{"compound": "Ag4TiGeS6", "space_group": "P1", "method": "r2SCAN+SOC", "remark": "doubtful", "mean electron mass [electron masses]": 1.94}